First-principles data

Crystal; Symmetry; Functional; Remark; Result
monoclinic Sn4AuSeS2; P2/m; DFT-r2SCAN; -; "nearest neighbours (Au–Sn) 2.83 Å; nearest neighbours (Sn–S) 2.84 Å; nearest neighbours (Sn–Se) 2.94 Å"
monoclinic potassium copper indium chloride KCuInCl6; C2; r2SCAN+rVV10; -; volume 27 Å³/atom
tetragonal yttrium scandium selenide Y4ScSe5; I4/mmm; DFT-r2SCAN; metallic, and in good metals electrons carry most of the heat; "bulk over shear modulus 2.39; longitudinal sound speed 4.81 km/s; transverse sound speed 2.49 km/s; mean sound speed 2.79 km/s; Debye temperature 291 K; minimum lattice thermal conductivity 0.67 W/(m K)"
triclinic C24H14F12N4O8Rh2; P-1; r2SCAN+rVV10 shifted to the HSE06 gap; -; "refractive index at 589 nm (at 34° from c) 0.00; refractive index at 589 nm (at 37° from b) 1.56; refractive index at 589 nm (at 40° from a) 1.90"
tetragonal barium bismuth phosphide Ba4BiP; P4/mmm; r2SCAN+rVV10; -; states at the Fermi level 0.49 per eV per atom
Sr2IBr3; R-3m; r2SCAN+rVV10 shifted to the HSE06 gap; -; "onset of direct absorption at 1 per μm 5.20 eV; calculated onset above band gap 0.10 eV; onset of direct absorption at 10 per μm 5.84 eV; direct absorption at 589 nm 0.00 per μm; efficiency of an ideal solar cell 0.5 μm thick by direct absorption 0.0 %"
Y3RhSi2; Pnma; DFT-r2SCAN; -; states at the Fermi level 0.48 per eV per atom
tetragonal intermetallic Co5Pt; P4/mmm; DFT-r2SCAN; -; site moments (Pt) 0.32 μB
monoclinic intermetallic La3Ag4Au2; C2/m; DFT-r2SCAN; -; states at Fermi level with spin-orbit coupling 0.77 per eV per atom
orthorhombic lanthanum bismuth telluride La3BiTe2; Cmmm; r2SCAN+rVV10; -; "band centre from the Fermi level (filled shells, Bi 6p) -2.47 eV; electrons per atom (filled shells, Te 5s) 1.6; band centre from the Fermi level (filled shells, Te 5s) -12.22 eV; electrons per atom (filled shells, Te 5p) 4.4; band centre from the Fermi level (filled shells, Te 5p) -3.98 eV"
rhombohedral intermetallic YNi2CuGa4; R-3m; DFT-r2SCAN; -; "states at the Fermi level per eV per atom of its element (Y 4d) 0.74; states at the Fermi level per eV per atom of its element (Ni 3d) 0.49; states at the Fermi level per eV per atom of its element (Cu 3d) 0.12; states at the Fermi level per eV per atom of its element (Ga 4s) 0.028; states at the Fermi level per eV per atom of its element (Ga 4p) 0.32"
monoclinic MnBaSiSe4; P21/m; r2SCAN+rVV10; -; magnetic moment 0.0 μB/atom
NiZnSi; P4/nmm; DFT-r2SCAN; -; "mean Bader basin volume (Ni) 11.7 Å³; mean Bader basin volume (Zn) 12.8 Å³; mean Bader basin volume (Si) 15.0 Å³"
rhombohedral intermetallic BaCa2LaIn4; R-3m; DFT-r2SCAN; -; "absorption of a small sphere in water (400 to 700 nm) 22 μm²/μm³; absorption of a small sphere in water (700 to 1350 nm) 6.4 μm²/μm³"
monoclinic calcium lanthanum hafnium phosphide CaLa2HfP4; P2/m; DFT-r2SCAN; -; "states at Fermi level with spin-orbit coupling 0.11 per eV per atom; cohesive energy with spin-orbit coupling 5.22 eV/atom"
rhombohedral ScAgSeS; R3m; DFT-r2SCAN; -; "field gradient Vzz (Se) 2.01 ×10²¹ V/m²; field gradient's asymmetry (Se) 0.00; field gradient Vzz (S) 4.09 ×10²¹ V/m²; field gradient's asymmetry (S) 0.00; quadrupole coupling size (S) 6.86 MHz; highest NQR line (S) 3.43 MHz"